Computed values

[r2SCAN+rVV10] BiHfSe in C2/m, monoclinic: calculated band gap = 0.00 eV